According to r²SCAN+rVV10 on rescaled rev-vdW-DF2 geometries, O in-diffusion at the N-terminated ε-TaN(101̄1) surface (the most weakly bound atom of an adsorbed layer of 4.8 O atoms/nm² (4 per cell), with the others left on the surface, from its most stable site up to 2.15 Å deep to that 2.15 to 4.3 Å deep) (remark: not checked against measurements; metastable, as a structure with another adatom moved lies lower; the saddle leads to a state with a displaced host atom) has an overall activation energy (no ZPE) of 2.87 eV.